{"formula": "bare (100)-oriented silicon surface with asymmetric dimers in a primitive (2×2) pattern", "case": "surface Si atom (bonded to 3 Si, and to N of the adsorbate; 0.2 Å below the adsorbate-free surface's top heavy atom) beside the adsorbed product of the step SiMe3(NMe2) → SiMe3* + NMe2*, at a coverage of 0.85/nm²", "xc": "PBEsol ΔSCF on r²SCAN+rVV10 geometries", "remark": "its lab check passed, but had no case like this; the product may have lower forms", "Si 2p3/2 binding energy (referenced to the vacuum level of the adsorbate-free surface, calibrated to one measured line) [eV]": 104.73, "silicon 2p3/2 core-electron binding energy shift (ΔCEBE) from the same level in the substrate [eV]": 0.39}
{"formula": "α-cristobalite SiO2(101) at a surface fluorine coverage of 4.9 nm⁻²", "case": "surface Si atom (bonded to F and 3 O, and to N of the adsorbate; 1.2 Å below the adsorbate-free surface's top heavy atom) beside intact adsorbed pyridine, at a coverage of 0.61/nm²", "xc": "r²SCAN ΔSCF on r²SCAN+rVV10 geometries", "remark": "its lab check passed, but had no case like this", "Si 2p3/2 binding energy (referenced to the vacuum level of the adsorbate-free surface, calibrated to one measured line) [eV]": 109.68, "silicon 2p3/2 core-electron binding energy shift (ΔCEBE) from the same level in the substrate [eV]": -0.10, "initial-state contribution to the substrate-referenced silicon 2p3/2 binding-energy shift [eV]": 0.05, "final-state contribution to the Si 2p3/2 core-level shift relative to the substrate peak [eV]": -0.15}
{"formula": "CoSi2(111) (bare, Si-Co-Si termination)", "case": "surface Si atom (bonded to H, 3 Co and 3 Si; 0.1 Å below the adsorbate-free surface's top heavy atom) beside reacted SiH2(NHtBu)2 (split into C8H21N2Si (on Co and Si) and H (on Co and Si)), at a coverage of 0.91/nm²", "xc": "r²SCAN ΔSCF on r²SCAN+rVV10 geometries", "remark": "its lab check passed, but had no case like this; other products may be lower", "BE(Si 2p3/2) relative to the Fermi edge with single-line experimental calibration [eV]": 99.11, "silicon 2p3/2 core-electron binding energy shift (ΔCEBE) from the same level in the substrate [eV]": -0.28, "initial-state contribution to the substrate-referenced silicon 2p3/2 binding-energy shift [eV]": -0.13, "final-state contribution to the Si 2p3/2 core-level shift relative to the substrate peak [eV]": -0.15}
{"formula": "clean NiSi(010) (Pnma setting, b the shortest axis)", "case": "surface Si atom (bonded to 4 Ni and Si, and to B of the adsorbate; 0.1 Å above the adsorbate-free surface's top heavy atom) beside reacted BCl3 (split into BCl2 (on Ni and Si) and Cl (on Si)), at a coverage of 0.89/nm²", "xc": "PBEsol ΔSCF on r²SCAN+rVV10 geometries", "remark": "its lab check passed, but had no case like this; the thin slab distorts; the surface is metastable, as it has a lower form; other products may be lower", "BE(Si 2p3/2) relative to the Fermi edge with single-line experimental calibration [eV]": 99.09, "silicon 2p3/2 core-electron binding energy shift (ΔCEBE) from the same level in the substrate [eV]": -0.67}
{"formula": "β-Si3N4(0001) surface with 6.0 NH2 and 6.0 NH groups per nm²", "case": "Si atom (in Cl2H2NSi; bonded to N and 2 Cl, and to N of the surface) of the adsorbed product of the step N-SiCl3* + NH3 → N-SiCl2(NH2)* + HCl (earlier: SiCl4 binds at N-H and loses Cl as HCl), at a coverage of 0.67/nm²", "xc": "HSE06 ΔSCF on r²SCAN+rVV10 geometries", "remark": "its lab check passed, but had no case like this; the product may have lower forms", "Si 2p3/2 binding energy (referenced to the vacuum level of the adsorbate-free surface, calibrated to one measured line) [eV]": 106.50, "silicon 2p3/2 core-electron binding energy shift (ΔCEBE) from the same level in the substrate [eV]": 1.82}
{"formula": "bare (100)-oriented germanium surface with asymmetric dimers in a primitive (2×2) pattern", "case": "Si atom (in H2ISi; bonded to 2 H and I, and to Ge of the surface) of reacted SiH2I2 (split into H2ISi (on Ge) and I (on Ge)), at a coverage of 0.78/nm²", "xc": "HSE06 ΔSCF on r²SCAN+rVV10 geometries", "remark": "its lab check passed, but had no case like this; other products may be lower; less sure, as electrons probably drifted into a level that the hole pulls down", "Si 2p3/2 binding energy (referenced to the vacuum level of the adsorbate-free surface, calibrated to one measured line) [eV]": 105.66}
{"formula": "clean RuAl(110) surface", "case": "Si atom (in H4NSi3; bonded to 2 H and N, and to Ru of the surface) of reacted trisilylamine (split into H4NSi3 (on Al and Ru) and 5 × H (on Ru)), at a coverage of 1.00/nm²", "xc": "r²SCAN ΔSCF on r²SCAN+rVV10 geometries", "remark": "its lab check passed, but had no case like this; other products may be lower", "BE(Si 2p3/2) relative to the Fermi edge with single-line experimental calibration [eV]": 99.32}
{"formula": "bare TiSi2 (001) substrate (C54 phase)", "case": "surface Si atom (bonded to 2 Si and 4 Ti, and to Si of the adsorbate; 0.1 Å above the adsorbate-free surface's top heavy atom; one of 2 alike) beside reacted SiH2I2 (split into SiH2 (on Si and Ti) and 2 × I (on Ti)), at a coverage of 0.64/nm²", "xc": "RPBE ΔSCF on r²SCAN+rVV10 geometries", "remark": "its lab check passed, but had no case like this; the thin slab distorts; the surface is metastable, as it has a lower form; other products may be lower", "BE(Si 2p3/2) relative to the Fermi edge with single-line experimental calibration [eV]": 99.24, "silicon 2p3/2 core-electron binding energy shift (ΔCEBE) from the same level in the substrate [eV]": 0.16}
{"formula": "bare (110)-oriented molybdenum surface", "case": "Si atom (bonded to N and 3 C) of intact adsorbed SiMe3(NEt2), at a coverage of 0.89/nm²", "xc": "RPBE ΔSCF on r²SCAN+rVV10 geometries", "remark": "its lab check passed, but had no case like this; the hole is probably overscreened in this small cell", "BE(Si 2p3/2) relative to the Fermi edge with single-line experimental calibration [eV]": 101.31}
{"formula": "Si0.5Ge0.5(100)-(2×1):H with one H per dimer atom", "case": "surface Si atom (bonded to H and 2 Si, and to C of the adsorbate; 0.1 Å below the adsorbate-free surface's top heavy atom) beside reacted InMe3 (split into CH3In (on Ge) and 2 × CH3 (on Si)), at a coverage of 0.82/nm²", "xc": "HSE06 ΔSCF on r²SCAN+rVV10 geometries", "remark": "its lab check passed, but had no case like this; one random arrangement of the alloy; other products may be lower", "Si 2p3/2 binding energy (referenced to the vacuum level of the adsorbate-free surface, calibrated to one measured line) [eV]": 104.31, "silicon 2p3/2 core-electron binding energy shift (ΔCEBE) from the same level in the substrate [eV]": 0.31}
{"formula": "Ru(0001), with a quarter layer of O in hcp hollows (2×2)", "case": "Si atom (bonded to H and 3 C) of intact adsorbed SiHMe3, coverage 0.99 per nm²", "xc": "PBEsol ΔSCF on r²SCAN+rVV10 geometries", "remark": "its lab check passed, but had no case like this; at best metastable, as a reacted form is lower", "BE(Si 2p3/2) relative to the Fermi edge with single-line experimental calibration [eV]": 100.28}
{"formula": "(10-10) surface of GaN with one NH2 group bound to each outermost gallium atom and one hydrogen atom to each outermost nitrogen atom", "case": "Si atom (in C3H9Si; bonded to 3 C, and to N of the surface) of the adsorbed product of the step N-H* + SiMe3(NMe2) → N-SiMe3* + HNMe2, at a coverage of 1.01/nm²", "xc": "r²SCAN ΔSCF on r²SCAN+rVV10 geometries", "remark": "its lab check passed, but had no case like this; the product may have lower forms", "Si 2p3/2 binding energy (referenced to the vacuum level of the adsorbate-free surface, calibrated to one measured line) [eV]": 104.61}
{"formula": "bare (111)-oriented rhodium surface", "case": "Si atom (bonded to 3 N, and to 2 Rh of the surface) of intact adsorbed SiH(NMe2)3, at a coverage of 1.01/nm²", "xc": "PBEsol ΔSCF on r²SCAN+rVV10 geometries", "remark": "its lab check passed, but had no case like this; partly dissociated, with a bond stretched by over 18%; at best metastable, as a reacted form is lower", "BE(Si 2p3/2) relative to the Fermi edge with single-line experimental calibration [eV]": 100.35}
{"formula": "bare Ir(111)", "case": "Si atom (in C2H6Si; bonded to 2 C, and to 2 Ir of the surface) of the adsorbed product of the step SiMe3* → SiMe2* + Me* (earlier: SiMe3(NMe2) dissociates at its bond to NMe2), coverage 0.98 per nm²", "xc": "PBEsol ΔSCF on r²SCAN+rVV10 geometries", "remark": "its lab check passed, but had no case like this; the product may have lower forms", "BE(Si 2p3/2) relative to the Fermi edge with single-line experimental calibration [eV]": 99.30}
{"formula": "a-HfO2 with OH coverage of 6.7 nm⁻²", "case": "Si atom (bonded to O and 3 C) of intact adsorbed SiMe3(OEt), at a coverage of 0.84/nm²", "xc": "r²SCAN ΔSCF on r²SCAN+rVV10 geometries", "remark": "its lab check passed, but had no case like this; one small patch, and a learned potential made the glass", "Si 2p3/2 binding energy (referenced to the vacuum level of the adsorbate-free surface, calibrated to one measured line) [eV]": 105.81}